Computed values

Task: estimate the HSE06 result for a complex of interstitial O and Si-site B in zinc-blende SiGe (modeled as an ordered alloy) (remark: B_Si(-1) can rearrange into a lower defect).
Answer: binding energy (> 0 is attractive) for Fermi energy at the valence band edge 0.22 eV, binding energy (> 0 is attractive) for Fermi energy at mid-gap 0.22 eV, binding energy (> 0 is attractive) for Fermi energy at the conduction band edge 0.22 eV and binding energy (> 0 is attractive) for neutral defects 0.22 eV